Calculated properties

tetragonal ZrMnNi6 (P4/mmm) by DFT-PBEsol -> ΔE_f -0.3 eV atom⁻¹